Computed values

4H-silicon carbide, point defect Cr_Si, 4H polytype, charge -2, spin 2, on the quasi-cubic site of Si, about C3v symmetry; r2SCAN on HSE06 geometries; total spin population on the C atoms 0.27 electrons; total spin population on the Cr atoms 3.24 electrons; total spin population on the Si atoms 0.49 electrons